Computed values

amorphous InGaZnO4 (cooled at 3 K/ps), O atom (bonded to 2 In, 1 Ga and 1 Zn; 2.83 Å from the defect) at an O vacancy holding one H (charge +1; as H on metal; the missing O was bonded to 1 In and 2 Ga; nearest metals Ga at 1.5 Å, Ga at 2.0 Å, In at 2.5 Å, In at 3.2 Å and Ga at 3.6 Å) by r²SCAN (remark: not checked against measurements; a learned potential made the glass; includes a lasting rearrangement of the glass; without the cell's charged background, about 0.2 eV higher per unit of positive charge; with the core hole its sign may differ) -> initial-state O 1s binding energy relative to the average for oxygen in the defect-free film 0.46 eV, initial-state ΔBE(O 1s) vs. the same atom without the defect 0.24 eV